Computed values

According to HSE06 on r2SCAN geometries, an O atom (bonded to 3 In; 3.08 Å from the defect) at an O vacancy (charge 0; the missing O was bonded to 3 In and 1 Zn; nearest metals In at 1.3 Å, In at 2.1 Å, Zn at 2.2 Å, In at 2.9 Å and Ga at 3.0 Å) in amorphous-phase InGaZnO4 (remark: such values missed their lab check; a learned potential made the glass) has a ¹⁷O C_Q of 4.97 MHz.